Simulation summary

Formula  Symmetry  System  Theory  Result
IrCaO3  -  thin film exposing the (001) face, about 10 Å thick  HSE06  workfunction 4.92 eV
Ag6Pt7 (10-11) surface  No. 166  13.5 Å film  PET-OMat-S (machine-learned potential)  γ_surf 1.13 J/m2